{"compound": "potassium sodium mercury telluride (KNaHgTe2)", "space_group": "I-4m2", "method": "r2SCAN+rVV10", "electric field gradient Vzz at Hg [×10²¹ V/m²]": -0.36, "asymmetry parameter η of the Hg EFG tensor": 0.00, "size of the Hg NMR quadrupolar coupling CQ [MHz]": 3.34, "position of the highest-frequency peak in the mercury NQR spectrum [MHz]": 1.67}